DFT results

According to r2SCAN+rVV10, Sr2Au2BiSb in P-6m2 has a plasma frequency of 1.32 eV, a square root of the mean-square Fermi velocity of 7.33 ×10⁵ m/s, a bulk resistivity × electron mean free path of 225 ×10⁻¹⁶ Ω m², a ħω_p,min of 0.47 eV, a Drude plasma energy (maximum over directions) of 1.58 eV and a ρλ product along the best axis of 162 ×10⁻¹⁶ Ω m². According to r2SCAN+U, RbMn3AlO8 in Cm has an effective mass of electrons of 12.00 mₑ. According to r²SCAN, CaGe2PtSi in I4mm, #107 has a Fermi-level density of states of 0.30 per eV per atom. According to r2SCAN+U, iron oxyfluoride in P2_1/c, #14 has an effective mass of electrons of 22.00 mₑ. According to HSE06, CsV3[BP2O8(OH)2]2·2H2O in C2/m has a computed direct band gap of 2.97 eV. According to r²SCAN, MoZn5 in Cmmm, #65 has a ΔHf of 0.00 eV atom⁻¹. According to r2SCAN+SOC, ClInO4W in C2/m, #12 has a VB spin splitting of 0.00 meV, a valence-band spin-splitting coefficient α of 0.00 eV Å, a conduction-band spin splitting of 0.00 meV and a coefficient α of the linear-in-k spin splitting in the conduction band of 0.00 eV Å. According to r2SCAN shifted to the HSE06 gap, NaScNb(PO4)3 in R3c has a n(E ⊥ c) at 589 nm of 1.77 and a refractive index nc at 589 nm of 1.79. According to r²SCAN, LiO24P6SbSn3 in R3, #146 has a distance between the nearest phosphorus and oxygen atoms of 1.52 Å, a distance between the nearest antimony and oxygen atoms of 1.95 Å, a distance between the nearest tin and oxygen atoms of 2.01 Å and a distance between the nearest lithium and oxygen atoms of 2.15 Å. According to r2SCAN+U, calcium ferrite-type NaO4Ti2 has a saturation magnetic polarisation Js of 0.16 T and a spin polarization at the Fermi level of 100 %. According to r2SCAN+rVV10, AuTa2S6 in C2/m has a bulk elastic modulus of 48 GPa. According to r²SCAN, B2Cu5Rh5 in F-43m, #216 has an avg. Bader vol. (Rh) of 14.5 Å^3, an avg. Bader vol. (Cu) of 10.9 Å^3 and an avg. Bader vol. (B) of 6.4 Å^3. According to r2SCAN+rVV10, BiKMg in P4/nmm, #129 has a cell volume per atom of 33.0 A^3/atom. According to r2SCAN+rVV10, P2S6Sr in C2/c, #15 has an energy above the ground-state hull of 95 meV/atom, a cohesion energy of 3.79 eV atom⁻¹ and a theoretical density of 2.58 g cm⁻³. According to r²SCAN, Ag2SbSc in P4/mmm, #123 has a resistivity × MFP, worst axis of 39.5 ×10⁻¹⁶ Ω m². According to r²SCAN, Ru5SnZr4 in P4/mmm, #123 has an unscreened intraband plasma energy of 3.19 eV, a minimum unscreened ħω_p over polarizations of 1.11 eV, a lowest plasmon energy of 12.74 eV, a total solar absorptance of an opaque surface of 46 %, a daylight transmission at 10 nm thickness of 21 % and a hyperbolic window width of 0.07 eV. At the r²SCAN level, CoIr2Pd in R-3m, #166 shows a ⟨ε2^inter⟩ (800–2500 nm) of 85. According to r²SCAN, Mg2Ni3Sn3 in P6_3/mcm, #193 has a number of electrons in occupied 3d states per Ni atom of 9.0, an occupied Ni 3d band center relative to the Fermi level of -1.96 eV, a number of electrons in occupied 5s states per Sn atom of 1.6, an occupied Sn 5s band center relative to the Fermi level of -7.69 eV, a number of electrons in occupied 5p states per Sn atom of 3.1 and an occupied Sn 5p band center relative to the Fermi level of -3.48 eV. According to r2SCAN+rVV10, InSn3I8 in R-3m has a net spin moment of 0.00 μ_B/atom. According to r²SCAN, Heusler GeMnNi2 has a plasma frequency of 6.16 eV, a square root of the mean-square Fermi velocity of 5.80 ×10⁵ m/s, a bulk resistivity × electron mean free path of 8.17 ×10⁻¹⁶ Ω m² and a spin polarization of the current of 54 %. At the r²SCAN level, CoNi4V3 in I4/mmm, #139 shows a shortest Ni–Ni bond length of 2.47 Å, a distance between the nearest vanadium and cobalt atoms of 2.47 Å and a shortest V–V bond length of 2.47 Å. According to r²SCAN, GaGe4La4Ni2 in C2/m, #12 has an elastic constant C11 of 137 GPa, an elastic constant C12 of 71.2 GPa, an elastic constant C13 of 32.3 GPa, an elastic constant C22 of 140 GPa, an elastic constant C23 of 46.0 GPa and an elastic constant C33 of 123 GPa. At the r²SCAN level, Ni3TiZn2 in P4/mmm, #123 shows a number of electrons in occupied 3d states per Ti atom of 3.0, an occupied Ti 3d band center relative to the Fermi level of -2.13 eV, a number of electrons in occupied 3d states per Ni atom of 9.0, an occupied Ni 3d band center relative to the Fermi level of -2.08 eV, a number of electrons in occupied 3d states per Zn atom of 10 and an occupied Zn 3d band center relative to the Fermi level of -7.47 eV. According to r2SCAN+rVV10, TlAgTeO3 in Iba2 has an effective mass of electrons in the layer plane of 0.62 mₑ, an electron DOS effective mass of 1.7 mₑ, an effective DOS Nc (T = 300 K) of 5.6e+19 cm⁻³, a splitting between the lowest and second-lowest conduction bands of 0.12 eV, a hole effective mass mh* of 4.7 mₑ and an in-plane effective mass of holes of 3.3 mₑ.